When trigonal Cs₂SeBr₆ (P3̄m1, #164) is calculated with r2SCAN+rVV10, the density is 4.47 g cm⁻³, the E_hull (compound itself excluded from the hull) is 39 meV/atom and the cohesive energy of the solid is 2.53 eV/atom.

As measured, TlOH (phase not stated) has a formation enthalpy of -238.9 kJ/mol (298 K). When TlOH (R-3m) is calculated with rev-vdW-DF2, the E_form is -0.81 eV/atom.

We ran DFT (r2SCAN) on melilite-type Na₂ZnV₂O₇ and found that its E_form is -2.35 eV/atom.

We ran DFT (r2SCAN) on rhombohedral MgCr₃O₆ (R3, #146) and found that its E_form is -2.46 eV/atom.

We ran DFT (r2SCAN) on ZrFe4Si2 (Cmmm) and found that its E_form is -0.34 eV/atom.

We ran DFT (r2SCAN) on cubic NiBe (Fd3̄m, #227) and found that its magnetization M is 0.00 Bohr magnetons per atom.

Measurements on Be13Sb (Fm-3c) find a density of 3 g/cm³ (NaZn13 type, directly measured density). We ran r2SCAN+rVV10 on Be13Sb (Fm-3c) and found that its density is 2.94 g cm⁻³, its E_hull (compound itself excluded from the hull) is 186 meV/atom, its cohesive energy of the solid is 3.62 eV/atom and its DOS at EF is 0.15 per eV per atom.

When CoIr5 (P4/nmm) is calculated with DFT (r2SCAN), the volume per atom is 13.8 Å3/atom.

In experiments on PuF4 (monoclinic, C2/c), the density is 7.04 g/cm³. We ran DFT (r2SCAN) on tetragonal PuF₄ (I4₁/amd, #141) and found that its density is 6.89 g cm⁻³ and its cohesive energy of the solid is 5.15 eV/atom.

In the lab, MoP (P-6m2) shows a density of 7.34 g/cm³. We ran DFT (r2SCAN) on WC-type MoP and found that its density is 7.31 g cm⁻³, its E_hull (compound itself excluded from the hull) is -132 meV/atom, its cohesive energy of the solid is 5.22 eV/atom and its DOS at EF is 0.37 per eV per atom.

We ran DFT (r2SCAN) on tetragonal LaAlCO (P4/nmm, #129) and found that its computed energy band gap is 1.41 eV.

When monoclinic Rb₃Mn₂F₉ (C2, #5) is calculated with r2SCAN+U+rVV10 (remark: the magnetic order is undecided), the max. atomic moment is 3.22 μ_B, the net magnetization is 0.42 T and the energy change from FM to the most stable non-FM ordering is 0.0 meV per magnetic atom.